Simulation summary

Calculations on triclinic C14H28CoN2O12 (P-1, #2) with r2SCAN+U+rVV10 yield a K/μ of 2.72, a longitudinal sound velocity of 3.98 km s⁻¹, a transverse wave speed cT of 1.98 km s⁻¹, an average sound velocity of 2.22 km s⁻¹, a Debye characteristic temperature of 323 K and a minimum lattice thermal conductivity of 1.1 W/mK.
With r²SCAN, we obtain for cubic Pa3P4 (I-43d, #220) (remark: metallic, and in good metals electrons carry most of the heat) a K/μ of 2.03, a longitudinal sound velocity of 4.82 km s⁻¹, a transverse wave speed cT of 2.63 km s⁻¹, an average sound velocity of 2.93 km s⁻¹, a Debye characteristic temperature of 319 K and a minimum lattice thermal conductivity of 0.75 W/mK.
With r²SCAN, we obtain for tetragonal OsAl2 (I4/mmm, #139) a K/μ of 1.31, a longitudinal sound velocity of 6.51 km s⁻¹, a transverse wave speed cT of 4.01 km s⁻¹, an average sound velocity of 4.42 km s⁻¹, a Debye characteristic temperature of 549 K and a minimum lattice thermal conductivity of 1.4 W/mK.
Calculations on orthorhombic EuAuAl (Pnma, #62) with r²SCAN (remark: metallic, and in good metals electrons carry most of the heat) yield a K/μ of 2.55, a longitudinal sound velocity of 3.42 km s⁻¹, a transverse wave speed cT of 1.74 km s⁻¹, an average sound velocity of 1.95 km s⁻¹, a Debye characteristic temperature of 206 K and a minimum lattice thermal conductivity of 0.48 W/mK.
With r²SCAN, we obtain for rhombohedral Sr6Ir5O15 (R32, #155) a K/μ of 2.57, a longitudinal sound velocity of 4.47 km s⁻¹, a transverse wave speed cT of 2.26 km s⁻¹, an average sound velocity of 2.54 km s⁻¹, a Debye characteristic temperature of 316 K and a minimum lattice thermal conductivity of 0.87 W/mK.
Calculations on orthorhombic Ti2VRh5 (Pbam, #55) with r²SCAN (remark: metallic, and in good metals electrons carry most of the heat) yield a K/μ of 3.02, a longitudinal sound velocity of 5.91 km s⁻¹, a transverse wave speed cT of 2.83 km s⁻¹, an average sound velocity of 3.18 km s⁻¹, a Debye characteristic temperature of 392 K and a minimum lattice thermal conductivity of 1.1 W/mK.
Calculations on orthorhombic Nd3TaO7 (Cmcm, #63) with r²SCAN yield a K/μ of 1.71, a longitudinal sound velocity of 5.73 km s⁻¹, a transverse wave speed cT of 3.28 km s⁻¹, an average sound velocity of 3.65 km s⁻¹, a Debye characteristic temperature of 447 K and a minimum lattice thermal conductivity of 1.2 W/mK.
With r²SCAN, we obtain for orthorhombic Fe2CoPd3 (Cmmm, #65) (remark: metallic, and in good metals electrons carry most of the heat) a K/μ of 2.66, a longitudinal sound velocity of 5.18 km s⁻¹, a transverse wave speed cT of 2.59 km s⁻¹, an average sound velocity of 2.91 km s⁻¹, a Debye characteristic temperature of 363 K and a minimum lattice thermal conductivity of 1.0 W/mK.
With r²SCAN, we obtain for tetragonal Ca2LaAg (P4mm, #99) (remark: metallic, and in good metals electrons carry most of the heat) a K/μ of 1.77, a longitudinal sound velocity of 3.39 km s⁻¹, a transverse wave speed cT of 1.92 km s⁻¹, an average sound velocity of 2.14 km s⁻¹, a Debye characteristic temperature of 196 K and a minimum lattice thermal conductivity of 0.38 W/mK.
Calculations on orthorhombic Ba2Pt3Zn (Pmm2, #25) with r²SCAN (remark: metallic, and in good metals electrons carry most of the heat) yield a K/μ of 2.76, a longitudinal sound velocity of 3.22 km s⁻¹, a transverse wave speed cT of 1.59 km s⁻¹, an average sound velocity of 1.79 km s⁻¹, a Debye characteristic temperature of 179 K and a minimum lattice thermal conductivity of 0.41 W/mK.
Calculations on Cs2CuBr4 (Pnma) with r2SCAN+rVV10 yield a K/μ of 2.90, a longitudinal sound velocity of 2.26 km s⁻¹, a transverse wave speed cT of 1.10 km s⁻¹, an average sound velocity of 1.23 km s⁻¹, a Debye characteristic temperature of 111 K and a minimum lattice thermal conductivity of 0.23 W/mK.
Calculations on Zr10AlSnSb4 (I422) with r²SCAN (remark: metallic, and in good metals electrons carry most of the heat) yield a K/μ of 2.01, a longitudinal sound velocity of 5.16 km s⁻¹, a transverse wave speed cT of 2.82 km s⁻¹, an average sound velocity of 3.15 km s⁻¹, a Debye characteristic temperature of 335 K and a minimum lattice thermal conductivity of 0.77 W/mK.